First-principles data

| Formula | Symmetry | Method | Remark | Excess enthalpy over a mechanical mixture of Cm GaAl4BP6 and Cm GaIn4BP6 [meV/atom] |
|---|---|---|---|---|
| monoclinic GaAl3InBP6 | Cm | PET-MAD-S 1.6+D3(BJ) (machine-learned potential) | doubtful: the cell and its end members may not have kept one structure | 20.04 |
| monoclinic GaAlIn3BP6 | Cm | PET-MAD-S 1.6+D3(BJ) (machine-learned potential) | doubtful: the cell and its end members may not have kept one structure | -16.33 |